Simulation summary

[HSE06 (relaxed in HSE06) + transition-state theory with r2SCAN prefactors] interstitial H in non-crystalline Ga-Zn oxide of metal ratio Ga:Zn = 2:1, N = 168 atoms, sample 7 (remark: a learned potential made the glass; the activation energy is too high, to judge by measurements): activation energy of the defect's diffusivity (charge +1, 100 to 400 °C) = 1.14 eV, log10 of the diffusivity's Arrhenius prefactor in cm²/s (charge +1, 100 to 400 °C) = -1.7
[HISS + transition-state theory with r2SCAN prefactors] H_i in a-In2O3, sample average (remark: a learned potential made the glass; the activation energy is too high, to judge by measurements): activation energy of the defect's diffusivity (charge +1, 100 to 400 °C) = 1.31 eV
[HISS + transition-state theory with r2SCAN prefactors] amorphous InGaZnO4 with an O vacancy, quenched at a rate of 270 K/ps, N = 168 atoms, sample 2 (remark: a learned potential made the glass; not checked against measurements; corrected for the glass's own relaxation): activation energy of the defect's diffusivity (charge +2, 100 to 400 °C) = 2.06 eV, log10 of the diffusivity's Arrhenius prefactor in cm²/s (charge +2, 100 to 400 °C) = 1.0
[HSE06 + transition-state theory with r2SCAN prefactors] interstitial H in non-crystalline In-Zn oxide of metal ratio In:Zn = 5:1, N = 174 atoms, sample 2 (remark: a learned potential made the glass; the activation energy is too high, to judge by measurements): activation energy of the defect's diffusivity (charge +1, 100 to 400 °C) = 1.05 eV, log10 of the diffusivity's Arrhenius prefactor in cm²/s (charge +1, 100 to 400 °C) = -1.4
[HSE06 (relaxed in HSE06) + transition-state theory with r2SCAN prefactors] oxygen vacancy in amorphous indium–gallium oxide (In:Ga atomic ratio 3:1), N = 180 atoms, sample 2 (remark: a learned potential made the glass; not checked against measurements): activation energy of the defect's diffusivity (charge +2, 100 to 400 °C) = 1.71 eV, log10 of the diffusivity's Arrhenius prefactor in cm²/s (charge +2, 100 to 400 °C) = -0.6
[r2SCAN + transition-state theory] interstitial H in amorphous Ga-Zn oxide (Ga:Zn = 1:5), 150-atom sample no. 5 (remark: a learned potential made the glass; the activation energy is too high, to judge by measurements): activation energy of the defect's diffusivity (charge +1, 100 to 400 °C) = 1.23 eV, log10 of the diffusivity's Arrhenius prefactor in cm²/s (charge +1, 100 to 400 °C) = -0.3
[HSE06 + transition-state theory with r2SCAN prefactors] an O vacancy in amorphous In-Ga-Zn oxide (In:Ga:Zn = 3:1:1), 168-atom sample no. 3 (remark: a learned potential made the glass; not checked against measurements; the highest saddle's energy is only estimated): activation energy of the defect's diffusivity (charge +2, 100 to 400 °C) = 1.38 eV, log10 of the diffusivity's Arrhenius prefactor in cm²/s (charge +2, 100 to 400 °C) = -1.0
[r2SCAN + transition-state theory] interstitial H in non-crystalline In-Ga oxide of metal ratio In:Ga = 2:1, N = 180 atoms, sample 7 (remark: a learned potential made the glass; the activation energy is too high, to judge by measurements): activation energy of the defect's diffusivity (charge +1, 100 to 400 °C) = 1.25 eV, log10 of the diffusivity's Arrhenius prefactor in cm²/s (charge +1, 100 to 400 °C) = -2.1
[HISS + transition-state theory with r2SCAN prefactors] interstitial H in non-crystalline Ga-Zn oxide of metal ratio Ga:Zn = 5:1, N = 174 atoms, sample 3 (remark: a learned potential made the glass; the activation energy is too high, to judge by measurements): activation energy of the defect's diffusivity (charge +1, 100 to 400 °C) = 1.43 eV, log10 of the diffusivity's Arrhenius prefactor in cm²/s (charge +1, 100 to 400 °C) = -1.4
[HSE06 (relaxed in HSE06) + transition-state theory with r2SCAN prefactors] oxygen vacancy in amorphous indium–zinc oxide (In:Zn atomic ratio 1:3), N = 153 atoms, sample 1 (remark: a learned potential made the glass; not checked against measurements): activation energy of the defect's diffusivity (charge +2, 100 to 400 °C) = 0.85 eV, log10 of the diffusivity's Arrhenius prefactor in cm²/s (charge +2, 100 to 400 °C) = -1.8
[HISS + transition-state theory with r2SCAN prefactors] H interstitial in 3:2:1 (In:Ga:Zn) amorphous In-Ga-Zn oxide, N = 174 atoms, sample 5 (remark: a learned potential made the glass; the activation energy is too high, to judge by measurements): activation energy of the defect's diffusivity (charge +1, 100 to 400 °C) = 1.07 eV, log10 of the diffusivity's Arrhenius prefactor in cm²/s (charge +1, 100 to 400 °C) = -1.5
[HISS + transition-state theory with r2SCAN prefactors] H interstitial in 4:1:1 (In:Ga:Zn) amorphous In-Ga-Zn oxide, N = 174 atoms, sample 7 (remark: a learned potential made the glass; the activation energy is too high, to judge by measurements; corrected for the glass's own relaxation): activation energy of the defect's diffusivity (charge +1, 100 to 400 °C) = 1.15 eV, log10 of the diffusivity's Arrhenius prefactor in cm²/s (charge +1, 100 to 400 °C) = -1.0
[r2SCAN + transition-state theory] O-vacancy defect in a-In-Ga-Zn-O of metal composition In:Ga:Zn = 5:1:6 (atomic), N = 162 atoms, sample 6 (remark: a learned potential made the glass; not checked against measurements): activation energy of the defect's diffusivity (charge +2, 100 to 400 °C) = 0.86 eV, log10 of the diffusivity's Arrhenius prefactor in cm²/s (charge +2, 100 to 400 °C) = -1.8
[HSE06 (relaxed in HSE06) + transition-state theory with r2SCAN prefactors] O-vacancy defect in a-In-Ga-Zn-O of metal composition In:Ga:Zn = 2:3:1 (atomic), N = 174 atoms, sample 3 (remark: a learned potential made the glass; not checked against measurements): activation energy of the defect's diffusivity (charge +2, 100 to 400 °C) = 1.30 eV, log10 of the diffusivity's Arrhenius prefactor in cm²/s (charge +2, 100 to 400 °C) = -3.0
[r2SCAN + transition-state theory] an O vacancy in amorphous In-Ga-Zn oxide (In:Ga:Zn = 4:2:3), 168-atom sample no. 6 (remark: a learned potential made the glass; not checked against measurements; corrected for the glass's own relaxation): activation energy of the defect's diffusivity (charge +2, 100 to 400 °C) = 1.34 eV, log10 of the diffusivity's Arrhenius prefactor in cm²/s (charge +2, 100 to 400 °C) = -1.8
[HSE06 (relaxed in HSE06) + transition-state theory with r2SCAN prefactors] interstitial H in amorphous In-Sn-Zn oxide (In:Sn:Zn = 3:1:2), 145-atom sample no. 4 (remark: a learned potential made the glass; the activation energy is too high, to judge by measurements): activation energy of the defect's diffusivity (charge +1, 100 to 400 °C) = 1.07 eV, log10 of the diffusivity's Arrhenius prefactor in cm²/s (charge +1, 100 to 400 °C) = -2.1